DFT results

Calculations on LuIn2GaO6 (P-6m2) (keeping the ScIn2GaO6 lattice) with MACE-MPA-0 (machine-learned potential) yield a C44 of 65.84 GPa, a Poisson's ratio νH in the Hill approximation of 0.355, a longitudinal wave velocity of the polycrystalline aggregate of 5.916 km s⁻¹, a speed of sound (shear waves, polycrystal) of 2.804 km s⁻¹ and a Debye temperature derived from elastic moduli of 403.4 K.